First-principles data

Formula  Space group  System  Theory  Remark  Result
the reaction HCOOH* → HCO* + OH* on Rh(111) precovered with 1.3 acac per nm²  -  1.57 nm² cell, acac: acetylacetonate  harmonic transition-state theory on RPBE//rev-vdW-DF2  the barrier may be too high, as the path starts above the reactants' lowest state  log10 of the rate constant of the forward reaction in s⁻¹ at 200 °C 5.0; log10 of the rate constant of the forward reaction in s⁻¹ at 300 °C 6.3; log10 of the rate constant of the forward reaction in s⁻¹ at 400 °C 7.2; log10(k_rev/s⁻¹) at 300 °C, per site at unit coverages 8.2
gaseous VI3  -  name: vanadium triiodide  G0W0@ωB97X-D3(BJ)//ωB97X-D3(BJ)  not checked against measurements  ionisation energy of occupied level 1, counted from the highest, degenerate levels grouped 9.1 eV; ionisation energy of occupied level 2, counted from the highest, degenerate levels grouped 9.6 eV; ionisation energy of occupied level 3, counted from the highest, degenerate levels grouped 10.0 eV; ionisation energy of occupied level 4, counted from the highest, degenerate levels grouped 10.2 eV; ionisation energy of occupied level 5, counted from the highest, degenerate levels grouped 10.5 eV; ionisation energy of occupied level 6, counted from the highest, degenerate levels grouped 10.6 eV
CH2CH2I on CO-precovered Ir(111) (7.8 CO/nm²)  -  1.03 nm² surface supercell  rev-vdW-DF2  the layer rearranges into a higher form than its reference, and a lower one may exist  total net Bader charge summed over the adsorbate atoms 0.25 e; ΔΦ_ads -0.74 eV; largest harmonic frequency of the adsorbed species 3082 cm⁻¹
gas-phase ligand-exchange reaction WH2Cl3 + SiH4 → WH3Cl2 + SiH3Cl  -  -  CCSD(T)//ωB97X-D3(BJ)  not checked against measurements; a structure keeps a stray imaginary mode; strong spin-orbit coupling is left out; its basis overbinds saddles with such heavy atoms, so the barrier is probably too low  Δ‡H at 298 K (doublet PES, referenced to separated reactants) 53.6 kJ/mol
an extra In atom in amorphous LaAlO3  -  mean over cells' lowest sites  DD-PBE0 on r2SCAN geometries  not checked against measurements; a learned potential made the glass; charge or spin leaves the guest in some cells  (+1/0) charge transition level above the VBM 4.77 eV
TaSi2 (tantalum disilicide)  P6222  unsupported nanowire of diameter 0.83 nm with its axis along [2-1-10], made, 18 atoms/cell, cell formula Ta6Si12  PBEsol on rescaled r2SCAN geometries  this method missed its lab check on elements' work functions; partly reconstructed from the ideal cut  work function Φ 4.63 eV
non-crystalline LaAlO3  -  reaction Al-O + H2O → Al-OH + H-O of one molecule with one Al-O bond, FS, typical 1.73 Å Al–O bond with attacked Al (4 O) and leaving O (2 Al, 2 La, angles to the bond 84°, 118°, 131°)  r2SCAN+rVV10  a learned potential made the glass; other bonds change too; the attacked bond doesn't fully break  q_Bader(attacked Al) 2.50 e; Bader charge of the leaving oxygen -1.54 e; Bader charge on the O atom of the molecule -1.39 e; q_Bader(transferred H) 0.64 e
N_O near the a-Al2O3/a-InGa3Zn2O8 interface  -  site with 1 Al, 1 Ga and 1 Zn neighbors in amorphous InGa3Zn2O8, 0.2 Å away from interface 1  TASK  one site in one model; not converged with the cell's size; the same calculation in HSE06 missed its lab check  effective Hubbard correlation energy U of the defect at charge 0 1.00 eV
H-containing amorphous SiOCN (11 at.% H, simulated as Si40O40N18C10H14)  -  reaction Si-N + CH3OH → Si-OCH3 + H-N of one molecule with one Si-N bond, Si–N scission at a site chosen as representative, 1.78 Å bond, target Si bound to 1 O, 2 N and 1 C, leaving-group N shared by 3 Si with its other bonds at 109° and 126° to the cleaved one  PBE0-D3(BJ) on r2SCAN+rVV10 geometries  the same calculation in r2SCAN+rVV10 missed its lab check on reaction energies; the glass is a bond-switching model; the attacked bond doesn't fully break  E(product) − E(empty glass) − E(free molecule) 1.53 eV
gaseous SnPhCl3  -  name: trichloro(phenyl)tin  binary-encounter-Bethe (BEB) theory on Hartree-Fock orbitals with an ωB97M-V threshold  this method missed its lab check  maximum total electron-impact ionization cross section 23.7 Å²
water-solvated [Ge(C2O4)(H2O)] complex  -  distorted trigonal pyramidal, singlet, ligand bound by 2 carboxyl O; ligand, in any protonation state: oxalate  ωB97M-V/SMD//B3LYP-D4 with no outer waters  -  intrinsic atomic orbital (IAO) charge of the Ge atom 1.02 e; Knizia IAO charge on the oxalate ligand -1.27 e; intrinsic atomic orbital (IAO) charge of the aqua ligand 0.25 e; most positive H atomic charge (IAO) 0.453 e
rock-salt magnesium oxide  -  F–F defect pair (F_O–F_O), charge +1, spin 1/2, about D2h symmetry, nucleus: Mg with 5 O at 2.04 to 2.10 Å and 1 F at 2.19 Å, 3.09 Å from the atom with the most spin, mean of 4 alike  PBEsol on HSE06 geometries  this charge is never the stable one  ²⁵Mg NQCC 5.25 MHz; Voronoi spin population of the atom 0.018 electrons
amorphous In-Ga-O with In:Ga = 1:2  -  Ga atom (bonded to 4 O at 1.79 to 1.93 Å), undefected host, quenched structure no. 6  HSE06 on r2SCAN geometries  such values missed their lab check; a learned potential made the glass  C_Q(⁷¹Ga) 25.3 MHz
first transition state in the aqueous cleavage of the Si-O bond of Si(CH2CH2CF3)(CH3)2-OSiH3 (a cluster model of a silylated oxide or low-k film) by OH⁻  -  3 further explicit waters, etchant at 1 mol/L, associative path; at this point: Si-O forms  B3LYP-D4/C-PCM  -  length of the Si–O bond to the leaving group 1.741 angstrom; absolute value of the imaginary frequency 111 cm⁻¹; length of the forming Si–O bond 2.448 angstrom; bond angle between the attacking and departing groups 178 deg
pristine am-Al2O3 surface  -  surface Al atom (bonded to 5 O; 2.4 Å below the adsorbate-free surface's top heavy atom) beside intact adsorbed MeOH, adsorbate coverage of 0.90 per nm²  HSE06 ΔSCF on r2SCAN+rVV10 geometries  one small patch, and a learned potential made the glass; its calibration, in a metal, may not carry over; at best metastable, as a reacted form is lower  Al 2p3/2 binding energy (referenced to the vacuum level of the adsorbate-free surface, calibrated to one measured line) 80.25 eV
a regular Si-O bond near the interface of HfO2/nitrided SiO2 on Si(001)  -  1.4 Å into the amorphous SiO2 from interface 2, the first interface of SiO2 with HfO2, total charge 0, reaction: Si-O + H2O → Si-OH + H-O  RPBE  one path at one site in one model; the reactants have a lower arrangement; not checked against measurements  E_IS relative to neutral site + H2O(g) 0.35 eV